Computed values

## (010)-oriented TaTi₃W₄ surface (Cmm2, no. 35), 9.0 Å thick film
r2SCAN+D3(BJ) results
work function: 4.8 eV